{"formula": "HfSeTe", "case": "two-dimensional crystal, +3% equibiaxial in-plane strain", "xc": "PBE", "ionization energy [eV]": 4.97}
{"formula": "Sn2BiNbO6", "case": "two-dimensional crystal, +1.6% equibiaxial in-plane strain", "xc": "r2SCAN", "ionization energy [eV]": 5.79}
{"formula": "Sn3Se5Te", "case": "sheet", "xc": "vdW-DF-cx", "remark": "doubtful", "ionization energy [eV]": 5.45}
{"formula": "ZrPb3S8", "case": "two-dimensional crystal", "xc": "PBE", "ionization energy [eV]": 6.61}
{"formula": "SnS", "case": "two-dimensional crystal, constrained to the PbS lattice", "xc": "r2SCAN", "ionization energy [eV]": 4.95}
{"formula": "W2S3Se", "case": "two-dimensional crystal, uniaxial strain εyy = -0.5%, y in-plane and ⊥ shortest lattice vector", "xc": "r2SCAN", "remark": "doubtful", "ionization energy [eV]": 5.49}
{"formula": "Zn3CoBr8", "case": "sheet", "xc": "PBEsol", "ionization energy [eV]": 6.05}
{"formula": "Cr2F3Cl3", "case": "two-dimensional crystal, uniaxial strain εyy = +2.4%, y in-plane and ⊥ shortest lattice vector", "xc": "r2SCAN", "remark": "doubtful", "ionization energy [eV]": 7.08}
{"formula": "BiSBr", "case": "sheet", "xc": "PBE", "ionization energy [eV]": 6.78}
{"formula": "WS2", "case": "sheet", "xc": "r2SCAN", "ionization energy [eV]": 5.92}
{"formula": "Bi2Al2As3I3", "case": "two-dimensional crystal, constrained to the Bi2Al2As3Br3 lattice", "xc": "optB88-vdW", "remark": "doubtful", "ionization energy [eV]": 5.23}
{"formula": "MoS2", "case": "two-dimensional crystal, constrained to the MoSe2 lattice", "xc": "PBEsol", "ionization energy [eV]": 5.75}
{"formula": "W2Se3Te", "case": "two-dimensional crystal", "xc": "PBEsol", "remark": "doubtful", "ionization energy [eV]": 5.23}
{"formula": "WMoS2Se2", "case": "sheet, +0.8% biaxial strain in its plane", "xc": "HSE06", "remark": "doubtful", "ionization energy [eV]": 5.80}
{"formula": "SnSe", "case": "two-dimensional crystal, +2.4% equibiaxial in-plane strain", "xc": "PBEsol", "ionization energy [eV]": 4.74}
{"formula": "CdHgCl4", "case": "two-dimensional crystal", "xc": "HSE06", "ionization energy [eV]": 8.65}
{"formula": "Bi2S3", "case": "two-dimensional crystal, constrained to the Bi2Se3 lattice", "xc": "PBE", "ionization energy [eV]": 6.55}
{"formula": "BiSbN2F2", "case": "two-dimensional crystal, constrained to the BiAsN2F2 lattice", "xc": "PBE+D3(BJ)", "ionization energy [eV]": 5.89}
{"formula": "In3GaS4", "case": "sheet", "xc": "PBEsol", "remark": "doubtful", "ionization energy [eV]": 6.42}
{"formula": "WTe2", "case": "two-dimensional crystal, +1% equibiaxial in-plane strain", "xc": "HSEsol", "ionization energy [eV]": 5.10}
{"formula": "In4Se3S", "case": "two-dimensional crystal", "xc": "HSE06@PBE", "remark": "doubtful", "ionization energy [eV]": 6.42}
{"formula": "MoSTe", "case": "sheet, +1% biaxial strain in its plane", "xc": "HSE06@PBE", "remark": "doubtful", "ionization energy [eV]": 4.53}
{"formula": "VOCl", "case": "two-dimensional crystal, +1% equibiaxial in-plane strain", "xc": "r2SCAN", "ionization energy [eV]": 5.83}
{"formula": "YI3", "case": "two-dimensional crystal, constrained to the SbI3 lattice", "xc": "PBE", "ionization energy [eV]": 6.59}
{"formula": "MnCl2", "case": "sheet", "xc": "HSE06", "ionization energy [eV]": 7.84}
{"formula": "In2Ga2SSe3", "case": "two-dimensional crystal, +1.5% equibiaxial in-plane strain", "xc": "PBE", "remark": "doubtful", "ionization energy [eV]": 5.88}
{"formula": "Ga2SeS", "case": "two-dimensional crystal, +1% equibiaxial in-plane strain", "xc": "PBE", "remark": "doubtful", "ionization energy [eV]": 5.87}
{"formula": "CuI", "case": "two-dimensional crystal", "xc": "LDA", "ionization energy [eV]": 4.63}
{"formula": "WTeSe", "case": "sheet", "xc": "PBEsol", "ionization energy [eV]": 4.86}
{"formula": "Mo2SSe3", "case": "two-dimensional crystal, +0.75% equibiaxial in-plane strain", "xc": "PBE+rVV10L", "remark": "doubtful", "ionization energy [eV]": 5.35}
{"formula": "W2MoTe2SSe3", "case": "two-dimensional crystal, -0.75% equibiaxial in-plane strain", "xc": "HSE06@PBE", "remark": "doubtful", "ionization energy [eV]": 5.05}
{"formula": "GeSb2Te4", "case": "two-dimensional crystal, uniaxial strain εyy = +1%, y in-plane and ⊥ shortest lattice vector", "xc": "r2SCAN", "remark": "doubtful", "ionization energy [eV]": 4.68}